{"formula": "ThGe", "sg": "Fm-3m", "xc": "PBEsol, fully quasi-harmonic", "fully quasi-harmonic average linear thermal expansivity at 300 K using the PBEsol functional [ppm/°C]": 7.2}